Q: What does DFT (r2SCAN) give for the (001) surface of ThCr2Si2-type BaRu2As2 [I4/mmm] (ending in half a plane of Ba over As)?
A: The displacement of surface barium atoms away from the middle of the slab is -0.43 Å.

Q: What does r²SCAN+rVV10 give for monoclinic VInTe₂O₈ [P2₁/c, monoclinic]?
A: The energy per unit area required to peel a layer from the bulk is 34.4 meV/Å^2, the energy of exfoliation is 66 meV/atom and the depth of the monolayer valence band maximum below the vacuum level is 7.56 eV.

Task: estimate the DFT (r2SCAN) result for the (0001) surface plane of trigonal diiron silicide (Fe₂Si) [P3̄m1, trigonal] (Fe-terminated, with Si beneath).
Answer: work function φ 3.91 eV

Q: What does r²SCAN with HSE06 band edges give for a Mg-for-Cu substitution in orthorhombic Cu₈SiSe₆ (2a site at x = 0, y = 0.09, z = 0, growth conditions giving the lowest defect formation energy) (remark: By its imaginary polar vibration the perfect crystal would distort at 0 K, and these numbers are for the undistorted form)?
A: The defect formation energy at mid-gap is 0.84 eV.

Task: estimate the DFT (r2SCAN) result for the (001) surface of RbSm(CO3)2 [C2/c] (ending in O over O and O).
Answer: displacement of surface oxygen atoms away from the middle of the slab 0.00 Å

Task: estimate the r²SCAN+rVV10 result for the (110) surface of In7GaP8 [F-43m] (ending in P over In4P2, from the bulk band edges).
Answer: ionization potential 5.37 eV

Q: What does r²SCAN+rVV10 give for orthorhombic Cs₂Te₂(110) [Pbam, orthorhombic] (Cs-terminated, with Te beneath)?
A: The displacement of surface cesium atoms away from the middle of the slab is -0.25 Å.

Q: What does hybrid DFT (HSE06) give for monoclinic MoYN₃(110) [C2/c, monoclinic] (terminated by a half layer of N, with Y beneath, from the bulk band edges)?
A: The ionization potential is 6.29 eV.

Task: estimate the DFT (r2SCAN) result for the (110) surface of MnSnSb2O8 [Cmmm] (ending in 2 O over 2 Sb).
Answer: work function φ 5.67 eV

Task: estimate the r²SCAN+rVV10 result for tetragonal InCuSiTe₄(001) [I4̄, tetragonal] (terminated by 2 Te, with CuIn beneath, from the bulk band edges).
Answer: ionization potential 5.14 eV

Task: estimate the DFT (r2SCAN) result for a neutral vacancy on the Sn sublattice in rhombohedral barium hexafluorostannate (BaSnF₆) [R3̄, rhombohedral] (Sn-rich conditions).
Answer: change in total magnetization 0.0 μB

Task: estimate the RPA+ on HSE06's orbitals result for Zn hopping between interstitial positions in boron nitride (BN) (zinc-blende, neutral) (remark: At the highest saddle the closed shell isn't the lowest electronic state; this method missed its lab check).
Answer: migration energy for three-dimensional diffusion 4.42 eV

Q: What does r²SCAN+rVV10 give for monoclinic C₁₀H₁₀Cl₄MnN₂(110) [C2/c, monoclinic] (HCl-terminated, with Mn beneath)?
A: The local moment on the manganese atoms nearest the surface is 4.23 μB.

Q: What does r²SCAN+rVV10 with HSE06 band edges give for a Li-for-Ca substitution in tetragonal BiCa₂SrN [P4/mmm, tetragonal] (under the most favorable growth conditions for the defect)?
A: The defect formation energy at mid-gap is 0.52 eV.

Q: What does r²SCAN with HSE06 band edges give for a vacancy on the Te sublattice in monoclinic ordered AgAlTe₀.₅S₁.₅ [C2, monoclinic]?
A: The zero-phonon line for hole capture in charge state -1 is 1.93 eV, the relaxation energy E_rel (hole capture, initial charge -1) is 0.39 eV, the mean phonon energy Eph for capture of a hole by the -1 charge state is 27 meV, the classical barrier for nonradiative hole capture in charge state -1 is 1.55 eV, the emission peak energy for radiative hole capture in charge state -1 is 1.54 eV and the PL band width W(300 K) for hole capture by the -1 state is 0.35 eV.

Task: estimate the DFT (r2SCAN) result for monoclinic Sn₃AuSr₃(001) [C2/m, monoclinic] (SrAu-terminated, with Sn beneath).
Answer: work function φ 2.86 eV

Task: estimate the DFT (r2SCAN) result for the (100) surface plane of orthorhombic manganese disulfide (MnS₂) [Pnnm, orthorhombic] (S-terminated, with Mn beneath).
Answer: surface energy per unit area 0.35 J m⁻²

Task: estimate the r²SCAN with HSE06 band edges result for H at an interstitial site in tetragonal magnesium germanium arsenide (MgGeAs₂) [I4̄2d, tetragonal].
Answer: zero-phonon line for electron capture in charge state 0 0.89 eV and E_rel (e⁻ capture at q = 0) 1.23 eV

Q: What does r²SCAN with HSE06 band edges give for a Cu antisite on the Zr site in rhombohedral Zr₇Cu₄S₁₆ [R3m, rhombohedral] (9b lattice site, (x, y, z) = (0.17, 0.83, 0.89), growth limit where this defect forms most easily) (remark: further charges may be stable)?
A: The formation energy E_f of the defect with charge -1 for a Fermi level at the top of the valence band is 2.11 eV, the formation energy E_f of the defect with charge -2 for a Fermi level at the top of the valence band is 2.96 eV and the formation energy E_f of the defect with charge -3 for a Fermi level at the top of the valence band is 4.06 eV.

Task: estimate the DFT (r2SCAN) result for Se on P's site next to interstitial H in zinc-blende InP [F-43m].
Answer: metastable charge-state transition level (2+/+) referenced to the VBM 0.89 eV and metastable charge-state transition level (+/0) referenced to the VBM 0.21 eV

Task: estimate the r²SCAN+rVV10 with HSE06 band edges result for a N-for-S substitution in triclinic ordered GeSe₀.₂₅S₀.₇₅ [P1̄, triclinic] (on the 2i (0.21, 0.69, 0.15) site) (remark: further charges may be stable).
Answer: charge-state transition level (0/-) referenced to the VBM 0.22 eV and charge-state transition level (0/-) under the CBM 1.41 eV

Q: What does r²SCAN with HSE06 band edges give for a vanadium antisite on the Zn site in triclinic VZn₂BiO₆ [P1̄, triclinic] (on the 2i (0.28, 0.39, 0.67) site)?
A: The emission FWHM at 300 K for electron capture in charge state +3 is 0.59 eV.

Task: estimate the r²SCAN+rVV10 result for YCBr [C2/m].
Answer: energy per unit area required to peel a layer from the bulk 14.1 meV/Å^2, energy of exfoliation 31 meV/atom, monolayer density of states at the Fermi level 0.25 per eV per atom, monolayer work function 4.52 eV and vertical distance between the top and bottom atoms of a layer 6.66 Å

Q: What does r²SCAN+rVV10 give for the (01-11) surface of hexagonal Ge2Sb2Te5 [P-3m1] (ending in Te over Ge)?
A: The direction-averaged surface stress (tensile positive) is 0.6 N/m.